Calculated properties

When HCOOH(ads) → HCOO(ads) + H(ads) on Ru(0001) at a CO precoverage of 9.8 nm⁻² (slab area 1.02 × 10⁻¹⁴ cm² per cell) is calculated with rev-vdW-DF2 (remark: this method missed its lab check on clean surfaces' barriers), the activation barrier from the adsorbed reactant is 0.80 eV, the reverse activation barrier from the separately adsorbed products is 1.22 eV and the energy of the transition state less that on the clean surface, both relative to the gas is 0.13 eV.